| Formula | Case | Method | Remark | Mean energy of the lowest Ti d level in the conduction band above the valence band edge [eV] | Minimum energy of the lowest Ti d level in the CB, measured from the valence band maximum [eV] | E$_{top}$ of the lowest Ti d level in the CB above E$_v$ [eV] | Filling of the lowest titanium d level in the conduction band [%] | Share on Ti of the lowest Ti d level in the conduction band [%] |
|---|---|---|---|---|---|---|---|---|
| Zn2SnO4 (P4122) with Ti on 6.25% of the Sn sites (7.7×10²⁰ cm⁻³) | periodic array of neutral dopants, at the undoped r2SCAN lattice, no spin-orbit coupling | TASK on r2SCAN geometries | not checked against measurements | 3.86 | 3.70 | 3.98 | 0.0 | 85 |